Calculated properties

Calculations on the reaction N-H* + ZrCl4 → N-ZrCl3* + HCl (first ligand exchange) on Si(100)-(2×1) with one Si–NH₂ and one Si–H on every dimer (same-side NH₂ ordering along the row) (1.18 nm² supercell) with r²SCAN+rVV10 yield a newly formed Zr–N bond distance in the final state of 2.03 Å.